Calculated properties

Mg2ZnSe2S (space group Cmc21) (600 K) was studied in r²SCAN, where its frequency at which the normalised accumulated lattice thermal conductivity reaches 50% equals 42 cm⁻¹ and its frequency at which the normalised accumulated lattice thermal conductivity reaches 90% equals 96 cm⁻¹.